{"compound": "CrZn4Ir4", "space_group": "Cm", "method": "SevenNet-0 (machine-learned potential)", "remark": "doubtful: the cell and its end members may not have kept one structure", "mixing enthalpy with respect to I4/mmm CrIr8 and I4/mmm CrZn8 [meV atom⁻¹]": -105.1}